Br2 Lu1 S2 Sc1, Te_Br (next to 2 Lu) in a sheet, 1 of 12 replaced by HSE06 => unit-cell parameter a 3.876 Å, cell parameter along the b axis 5.183 Å, geometric thickness (center to center of the outermost atoms) 6.326 Å, average nearest-neighbor distance at the 2-coordinate dopant site 3.034 Å, change in the in-plane area per atom 0.350 %
Ag1 F12 Ta2 (space group #2) by r²SCAN+D3(BJ) => formation energy -3.02 eV per atom
Al3 Pt1 Ta2 (space group #194), (10-10)-oriented surface, film thickness 8.9 Å by SOGGA (remark: doubtful: it includes the strain energy of another functional's geometry) => E_surf 2.35 J/m²
Al4 Co1 Pt2 (space group #166), (0001)-oriented surface, film thickness 20.3 Å by r2SCAN => average nearest-neighbor distance 2.521 Å, film thickness (nucleus to nucleus) 18.45 Å, shortest interatomic contact 2.492 Å
Ca1 N4 P2 (space group #9) by HSE06 => unit-cell parameter a 6.927 Å, cell parameter along the b axis 11.53 Å, lattice parameter c 5.324 Å
scheelite-type SrMoO4 (space group #88), In_Sr, 1 of 4 replaced by AM05 => calculated max. energy gap near E_F 2.016 eV, calculated energy of the lowest unoccupied state relative to the highest occupied state 0.000 eV
Fe1 Pt1 Rh2 (space group #123) by LDA (VWN) => density of states N(E) averaged over approximately E_F ± 0.4 eV 1.087 states/eV per atom, spin polarization near E_F 4.24 %, max. atomic spin moment m_s 3.067 μB
Mg1 Pt6 Ti1 (space group #123), W_Ti, 1 of 4 replaced by PET-OMat-S (machine-learned potential) => energy of substitution 2.26 eV
cinnabar CdTe (space group #152), P_Cd, 1 of 12 replaced by LDA => calculated energy of the lowest unoccupied state relative to the highest occupied state 0.000 eV
Al3 As3 In1 P1 (space group #156), (11-20)-oriented surface, film thickness 6.1 Å by CHGNet 0.3.0+D3(BJ) (machine-learned potential) => E_surf 0.58 J/m²
S2 Se6 Ta1 W3 (space group #187), As_Se (site 1 of 3), 1 of 18 replaced by SCAN+rVV10 => density of states N(E) averaged over approximately E_F ± 0.4 eV 0.188 states/eV per atom
Ba1 Cl4 Eu3 H4 (space group #107) by HSE06 => average volume per atom 20.3 Å^3/atom
Bi1 Li2 Na1 O4 (space group #69) by DD-r²SCANH => threshold energy for strong absorption (10 per micrometer) 3.484 eV, reflectivity at 589 nm 13.13 %, n(589 nm) 2.136, absorption index k at 589 nm 0.000, n(193 nm) 2.072, absorption index k at 193 nm 0.681
Au2 Ni1 Sn4 (space group #12), (110)-oriented surface, film thickness 7.7 Å by HSE12s => density of states N(E) averaged over approximately E_F ± 0.2 eV 0.385 states/eV per atom
Mg2WPd9 (space group P4/mmm), neutral Mg vacancy, 48-atom cell, from the pure elements by HSE06 (remark: doubtful: it includes the strain energy of another functional's geometry) => E_form 3.72 eV
galena (PbS) (space group Fm-3m), neutral Pb interstitial, 32-atom cell, Pb-rich by WC (remark: doubtful: it includes the strain energy of another functional's geometry) => E_form 3.17 eV
Co1 Ir1 Ti1 (space group #74) by revTPSS (remark: doubtful: it includes the strain energy of another functional's geometry) => enthalpy of mixing ΔH_mix from the Fd-3m end members TiCo2 and TiIr2 -94.21 meV atom⁻¹
As1 Ga3 In2 Sb4 (space group #160) by r2SCAN => average volume per atom 30.0 Å^3/atom
Al1 Ni1 Yb1 (space group #157), Sc_Yb, 1 of 9 replaced by HSE06 (remark: doubtful: it relaxed to a cell whose proportions differ from the given one's by over 8%) => density of states N(E) averaged over approximately E_F ± 0.4 eV 0.520 states/eV per atom
Bi1 Pd9 Sn2 (space group #123), neutral V_Sn, 24-atom simulation cell, with respect to the elemental phases by SCAN+rVV10 (remark: doubtful: it includes the strain energy of another functional's geometry) => E_form 3.44 eV
Mo4 Ta1 Ti2 W2 (space group #12) by r²SCAN+rVV10+SOC (remark: doubtful: it includes the strain energy of another functional's geometry) => formation energy -0.11 eV per atom
Au3In5Sn, (010) film, about 14 Å thick ({110} on the underlying cubic axes), with Sb for the outermost In by HSE06 => calculated E_g 0.00 eV
Cd1 Cs1 Li1 O2 (space group #2), (010)-oriented surface, film thickness 11.2 Å by HSEsol => calculated direct gap E_g,dir 2.570 eV
Mo2 S3 Te1, free-standing 2D crystal by HISS => calculated max. energy gap near E_F 1.927 eV, calculated energy of the lowest unoccupied state relative to the highest occupied state 1.927 eV